Crystal & Symmetry & Method & Result \\
\hline
TlKB$_{2}$Br$_{8}$ & R$\bar{3}$, no. 148 & r2SCAN+rVV10 shifted to the HSE06 gap & refractive index at long wavelengths 1.87; electronic permittivity 3.48; refractive index at 589 nm 1.91; birefringence at long wavelengths 0.006; birefringence at 589 nm 0.008; Abbe number 31 \\
PaInTl$_{2}$Te$_{4}$ & P2/m, no. 10 & r2SCAN+rVV10 & states at the Fermi level per eV per atom of its element (Tl 6s) 0.016; states at the Fermi level per eV per atom of its element (Tl 6p) 0.074; states at the Fermi level per eV per atom of its element (In 5s) 0.66; states at the Fermi level per eV per atom of its element (In 5p) 0.022; states at the Fermi level per eV per atom of its element (Pa 6d) 0.44; states at the Fermi level per eV per atom of its element (Pa 5f) 0.74 \\
Zn$_{2}$Ni$_{3}$Ti$_{2}$ & R$\bar{3}$m, no. 166 & r2SCAN meta-GGA & net magnetic moment 0.10 μB/atom \\
C$_{10}$H$_{9}$NO & P2$_{1}$, no. 4 & r2SCAN+rVV10 & electron mass (along b) 1.5 m_e; electron mass (along a) 6.9 m_e \\